formula, symmetry, case, functional, result, lab value
Co7Ni8Ga, I4/mmm, -, "phonons alone in PBEsol, with the spins held in order, at 300 K", phonon contribution to the electrical resistivity at 300 K 3.53 μΩ cm; electron mean free path due to electron-phonon scattering at 300 K 42.5 nm, -
hexagonal Na₃Be₃GeAs₂, P-62m, spin-orbit: if heavy, "phonons alone in r2SCAN, at 300 K", phonon contribution to the electrical resistivity at 300 K 55.63 μΩ cm; conduction-electron mean free path at 300 K calculated with r2SCAN plus any correction for spin-orbit interaction 5.5 nm, -
orthorhombic ScMgB₄, Pmmm, spin-orbit: if heavy, "phonons alone in r2SCAN, at 300 K", phonon contribution to the electrical resistivity at 300 K 9.95 μΩ cm; conduction-electron mean free path at 300 K calculated with r2SCAN plus any correction for spin-orbit interaction 17.5 nm, -
rhombohedral NaNiAl₄As₂, R-3m, spin-orbit: if heavy, "phonons alone in r2SCAN, at 300 K", phonon contribution to the electrical resistivity at 300 K 21.71 μΩ cm; conduction-electron mean free path at 300 K calculated with r2SCAN plus any correction for spin-orbit interaction 20.0 nm, -
tetragonal Co₄Ni₄Pd, I4/mmm, -, "phonons alone in PBEsol, with the spins held in order, at 300 K", phonon contribution to the electrical resistivity at 300 K 2.34 μΩ cm; electron mean free path due to electron-phonon scattering at 300 K 65.4 nm, -
TaZn3, Pm-3m, spin-orbit: if heavy, "the Boltzmann equation for a metal (on r2SCAN's electron-phonon coupling, with PBEsol's spin-orbit correction)", "phonon contribution to the electrical resistivity at 300 K 11.95 μΩ cm; phonon-limited resistivity at 300 K along the most conductive direction (r2SCAN, with any spin-orbit correction) 11.95 μΩ cm; resistivity along the most resistive direction divided by that along the least resistive (r²SCAN, any spin-orbit correction included) 1.00; conduction-electron mean free path at 300 K calculated with r2SCAN plus any correction for spin-orbit interaction 14.0 nm; τ_Drude (300 K, r2SCAN, SOC-corrected where applicable) 18.2 fs; line resistivity at 8 nm linewidth and 300 K (square cross-section, r2SCAN with any spin-orbit coupling correction) 33.5 μΩ cm", -
Y3ThN4, Pm-3m, spin-orbit: if heavy, "the Boltzmann equation for a metal (on r2SCAN's electron-phonon coupling, with PBEsol's spin-orbit correction)", "phonon contribution to the electrical resistivity at 300 K 16.41 μΩ cm; phonon-limited resistivity at 300 K along the most conductive direction (r2SCAN, with any spin-orbit correction) 16.41 μΩ cm; resistivity along the most resistive direction divided by that along the least resistive (r²SCAN, any spin-orbit correction included) 1.00; conduction-electron mean free path at 300 K calculated with r2SCAN plus any correction for spin-orbit interaction 13.6 nm; τ_Drude (300 K, r2SCAN, SOC-corrected where applicable) 16.0 fs; line resistivity at 8 nm linewidth and 300 K (square cross-section, r2SCAN with any spin-orbit coupling correction) 37.3 μΩ cm", -
rhombohedral MnCo₄, R-3m, -, "phonons alone in PBEsol, with the spins held in order, at 300 K", phonon contribution to the electrical resistivity at 300 K 13.31 μΩ cm; electron mean free path due to electron-phonon scattering at 300 K 16.7 nm, -
413 MAX phase AlTi₄N₃, -, spin-orbit: if heavy, "phonons alone in r2SCAN, at 300 K", phonon contribution to the electrical resistivity at 300 K 44.78 μΩ cm; conduction-electron mean free path at 300 K calculated with r2SCAN plus any correction for spin-orbit interaction 12.7 nm, resistivity 200 μΩ cm (ceramic)
cubic LiCuCr₄Te₈, F-43m, -, "phonons alone in PBEsol, with the spins held in order, at 300 K", phonon contribution to the electrical resistivity at 300 K 75.06 μΩ cm; electron mean free path due to electron-phonon scattering at 300 K 12.4 nm, -
YCoAl5, P4/mmm, spin-orbit: if heavy, "phonons alone in r2SCAN, at 300 K", phonon contribution to the electrical resistivity at 300 K 9.97 μΩ cm; conduction-electron mean free path at 300 K calculated with r2SCAN plus any correction for spin-orbit interaction 18.7 nm, -
trigonal ScTi₂N₃, P-3m1, spin-orbit: if heavy, "phonons alone in r2SCAN, at 300 K", phonon contribution to the electrical resistivity at 300 K 27.33 μΩ cm; conduction-electron mean free path at 300 K calculated with r2SCAN plus any correction for spin-orbit interaction 4.8 nm, -
cubic MgAg₇, Fm-3m, spin-orbit: if heavy, "phonons alone in r2SCAN, at 300 K", phonon contribution to the electrical resistivity at 300 K 2.78 μΩ cm; conduction-electron mean free path at 300 K calculated with r2SCAN plus any correction for spin-orbit interaction 33.3 nm, -
orthorhombic MgSc₂Zr₂N₅, Immm, spin-orbit: if heavy, "phonons alone in r2SCAN, at 300 K", phonon contribution to the electrical resistivity at 300 K 22.33 μΩ cm; conduction-electron mean free path at 300 K calculated with r2SCAN plus any correction for spin-orbit interaction 12.3 nm, -
cubic TiMnFeSi, F-43m, -, "phonons alone in PBEsol, with the spins held in order, at 300 K", phonon contribution to the electrical resistivity at 300 K 25.87 μΩ cm, -
monoclinic WMn₃B₄, Pm, -, "phonons alone in PBEsol, with the spins held in order, at 300 K", phonon contribution to the electrical resistivity at 300 K 31.73 μΩ cm; electron mean free path due to electron-phonon scattering at 300 K 4.1 nm, -
Sc2MgTiB4N2, R-3m, spin-orbit: if heavy, "phonons alone in r2SCAN, at 300 K", phonon contribution to the electrical resistivity at 300 K 11.09 μΩ cm; conduction-electron mean free path at 300 K calculated with r2SCAN plus any correction for spin-orbit interaction 32.9 nm, -
cubic HfMnCo₂, Fm-3m, -, "phonons alone in PBEsol, with the spins held in order, at 300 K", phonon contribution to the electrical resistivity at 300 K 13.59 μΩ cm; electron mean free path due to electron-phonon scattering at 300 K 21.2 nm, -
orthorhombic Lu₂ScO₃, Pmmn, spin-orbit: if heavy, "the Boltzmann equation for a metal (on r2SCAN's electron-phonon coupling, with PBEsol's spin-orbit correction)", "phonon contribution to the electrical resistivity at 300 K 49.64 μΩ cm; phonon-limited resistivity at 300 K along the most conductive direction (r2SCAN, with any spin-orbit correction) 30.51 μΩ cm; resistivity along the most resistive direction divided by that along the least resistive (r²SCAN, any spin-orbit correction included) 3.33; conduction-electron mean free path at 300 K calculated with r2SCAN plus any correction for spin-orbit interaction 7.7 nm; τ_Drude (300 K, r2SCAN, SOC-corrected where applicable) 18.5 fs; line resistivity at 8 nm linewidth and 300 K (square cross-section, r2SCAN with any spin-orbit coupling correction) 54.9 μΩ cm", -
CoNi3Be4, Im-3m, spin-orbit: if heavy, "phonons alone in r2SCAN, at 300 K", phonon contribution to the electrical resistivity at 300 K 3.67 μΩ cm; conduction-electron mean free path at 300 K calculated with r2SCAN plus any correction for spin-orbit interaction 43.9 nm, -
orthorhombic Co₂Ni, Pnma, -, "phonons alone in PBEsol, with the spins held in order, at 300 K", phonon contribution to the electrical resistivity at 300 K 2.14 μΩ cm; electron mean free path due to electron-phonon scattering at 300 K 68.2 nm, -
hexagonal Mn₃Co₃Ge₂As, P-62m, -, "phonons alone in PBEsol, with the spins held in order, at 300 K", phonon contribution to the electrical resistivity at 300 K 32.39 μΩ cm; electron mean free path due to electron-phonon scattering at 300 K 11.3 nm, -
LiScNiGa, F-43m, spin-orbit: if heavy, "phonons alone in r2SCAN, at 300 K", phonon contribution to the electrical resistivity at 300 K 44.12 μΩ cm; conduction-electron mean free path at 300 K calculated with r2SCAN plus any correction for spin-orbit interaction 2.7 nm, -
tetragonal FeCo₃Ni₄, I4/mmm, -, "phonons alone in PBEsol, with the spins held in order, at 300 K", phonon contribution to the electrical resistivity at 300 K 2.04 μΩ cm; electron mean free path due to electron-phonon scattering at 300 K 66.8 nm, -